Calculated properties

r2SCAN meta-GGA run on La2CuSn2 [C2/m, #12], 119Sn Mössbauer spectroscopy finished: mean IS (vs. CaSnO3 or SnO2) = 1.87 mm/s
r2SCAN meta-GGA run on La2Pd4AgSn3 [P-4m2, #115], 119Sn Mössbauer spectroscopy finished: mean IS (vs. CaSnO3 or SnO2) = 1.73 mm/s
r2SCAN meta-GGA run on Ba2ZnSn7 [P-4m2, #115], 119Sn Mössbauer spectroscopy finished: mean IS (vs. CaSnO3 or SnO2) = 2.27 mm/s
r2SCAN meta-GGA run on Ni12Sn3Te [P4/mmm], 119Sn Mössbauer spectrum finished: mean IS (vs. CaSnO3 or SnO2) = 1.39 mm/s
r2SCAN+rVV10 run on Sn4Bi2P [R-3m, #166], 119Sn Mössbauer spectroscopy finished: mean IS (vs. CaSnO3 or SnO2) = 2.73 mm/s
r2SCAN+rVV10 run on BiSn3Se6 [P2_1/m, #11], 119Sn Mössbauer spectroscopy finished: mean IS (vs. CaSnO3 or SnO2) = 2.39 mm/s
r2SCAN meta-GGA run on LaMn4Sn6 [I-42m], 119Sn Mössbauer spectrum finished: mean IS (vs. CaSnO3 or SnO2) = 2.14 mm/s
r2SCAN meta-GGA run on AgGaSn [Cm, #8], 119Sn Mössbauer spectroscopy finished: mean IS (vs. CaSnO3 or SnO2) = 2.61 mm/s
r2SCAN+rVV10 run on C16H8O9Sn3 [P-1], 119Sn Mössbauer spectrum finished: mean IS (vs. CaSnO3 or SnO2) = 3.26 mm/s
r2SCAN meta-GGA run on Zr2Ti3Sn4 [P2_1/c, #14], 119Sn Mössbauer spectroscopy finished: mean IS (vs. CaSnO3 or SnO2) = 1.73 mm/s
r2SCAN meta-GGA run on Sr2CaSn6 [C2/m, #12], 119Sn Mössbauer spectroscopy finished: mean IS (vs. CaSnO3 or SnO2) = 2.30 mm/s
r2SCAN meta-GGA run on Y3Co2Sn4 [C2/m, #12], 119Sn Mössbauer spectroscopy finished: mean IS (vs. CaSnO3 or SnO2) = 1.82 mm/s
r2SCAN meta-GGA run on La2Rh2Sn3 [C2/m, #12], 119Sn Mössbauer spectroscopy finished: mean IS (vs. CaSnO3 or SnO2) = 1.84 mm/s
r2SCAN meta-GGA run on FeSn2V3(PO4)6 [P1, #1], 119Sn Mössbauer spectroscopy finished: mean IS (vs. CaSnO3 or SnO2) = 3.84 mm/s
r2SCAN meta-GGA run on La3Au2Sn4 [C2/m, #12], 119Sn Mössbauer spectroscopy finished: mean IS (vs. CaSnO3 or SnO2) = 1.86 mm/s
r2SCAN meta-GGA run on Ca2RhSn8 [P4/mmm, #123], 119Sn Mössbauer spectroscopy finished: mean IS (vs. CaSnO3 or SnO2) = 2.45 mm/s
r2SCAN meta-GGA run on LaNiAgSn2 [P4/nmm], 119Sn Mössbauer spectrum finished: mean IS (vs. CaSnO3 or SnO2) = 1.77 mm/s
r2SCAN meta-GGA run on Ba3Au2Sn7 [Cmmm, #65], 119Sn Mössbauer spectroscopy finished: mean IS (vs. CaSnO3 or SnO2) = 2.37 mm/s
r2SCAN meta-GGA run on AgInSn [Cm], 119Sn Mössbauer spectrum finished: mean IS (vs. CaSnO3 or SnO2) = 2.57 mm/s
r2SCAN meta-GGA run on La2AlSn2 [C2/m], 119Sn Mössbauer spectrum finished: mean IS (vs. CaSnO3 or SnO2) = 1.87 mm/s
r2SCAN meta-GGA run on CaIrPdSn2 [P4/nmm], 119Sn Mössbauer spectrum finished: mean IS (vs. CaSnO3 or SnO2) = 1.65 mm/s
r2SCAN meta-GGA run on La2MgRh3Sn4 [P-4m2, #115], 119Sn Mössbauer spectroscopy finished: mean IS (vs. CaSnO3 or SnO2) = 1.69 mm/s
r2SCAN+rVV10 run on MnInSn2Se4 [P2/m, #10], 119Sn Mössbauer spectroscopy finished: mean IS (vs. CaSnO3 or SnO2) = 3.71 mm/s
r2SCAN meta-GGA run on CuMnSn2Se5 [Cmc2_1, #36], 119Sn Mössbauer spectroscopy finished: mean IS (vs. CaSnO3 or SnO2) = 3.07 mm/s
r2SCAN meta-GGA run on Y2Sn3 [P-1], 119Sn Mössbauer spectrum finished: mean IS (vs. CaSnO3 or SnO2) = 2.07 mm/s
r2SCAN+rVV10 run on Sn3Ge2Te6 [R-3m], 119Sn Mössbauer spectrum finished: mean IS (vs. CaSnO3 or SnO2) = 2.97 mm/s
r2SCAN meta-GGA run on In5Sn6 [C2/m], 119Sn Mössbauer spectrum finished: mean IS (vs. CaSnO3 or SnO2) = 2.60 mm/s
r2SCAN+rVV10 run on Sr2Sn2N [P21/m], 119Sn Mössbauer spectrum finished: mean IS (vs. CaSnO3 or SnO2) = 2.02 mm/s
r2SCAN meta-GGA run on SrAgSn4 [P2_1/m, #11], 119Sn Mössbauer spectroscopy finished: mean IS (vs. CaSnO3 or SnO2) = 2.58 mm/s
r2SCAN meta-GGA run on Ti2NiPdSn2 [Pm, #6], 119Sn Mössbauer spectroscopy finished: mean IS (vs. CaSnO3 or SnO2) = 1.53 mm/s
r2SCAN meta-GGA run on ordered Zr0.5Ti0.5CuSn2 [P4mm, #99], 119Sn Mössbauer spectroscopy finished: mean IS (vs. CaSnO3 or SnO2) = 1.87 mm/s
r2SCAN meta-GGA run on BaAg3Sn2 [C2/m, #12], 119Sn Mössbauer spectroscopy finished: mean IS (vs. CaSnO3 or SnO2) = 2.01 mm/s